rMS-RPBEl gives Hf$_{2}$As in #139 a formation energy from the elements of -0.6 eV atom⁻¹.

SevenNet-l3i5 (machine-learned potential) gives Sc$_{6}$Ca$_{4}$O$_{13}$ in #217 a formation energy from the elements of -3.2 eV atom⁻¹.

PBEsol gives ScAlGa in I4/mmm a formation energy from the elements of -0.6 eV atom⁻¹.

PET-OMAD-S (machine-learned potential) gives V$_{2}$NbTa$_{4}$ in #65 a formation energy from the elements of 0.0 eV atom⁻¹.